r2SCAN shifted to the HSE06 gap run on TlMn(SeO4)2 in C2/m finished: refractive index at long wavelengths = 1.83, electronic permittivity = 3.34, refractive index at 589 nm = 1.87, birefringence at long wavelengths = 0.080, birefringence at 589 nm = 0.092, onset of direct absorption at 1 per μm = 3.83 eV
r2SCAN+rVV10 shifted to the HSE06 gap run on Cl6CsCuZn2 in C2/c finished: refractive index at long wavelengths = 1.67, electronic permittivity = 2.79, refractive index at 589 nm = 1.69, birefringence at long wavelengths = 0.022, birefringence at 589 nm = 0.023, Abbe number = 39
r2SCAN shifted to the HSE06 gap run on NiPd3S4 in P42/m finished: refractive index at long wavelengths = 3.79, electronic permittivity = 14.4, refractive index at 589 nm = 4.68, birefringence at long wavelengths = 0.104, birefringence at 589 nm = 0.760, onset of direct absorption at 1 per μm = 1.41 eV
r2SCAN shifted to the HSE06 gap run on cubic lanthanum oxyfluoride in F-43m finished: refractive index at long wavelengths = 1.82, electronic permittivity = 3.32, refractive index at 589 nm = 1.84, Abbe number = 50, onset of direct absorption at 1 per μm = 6.73 eV, theoretical onset above band gap = 0.01 eV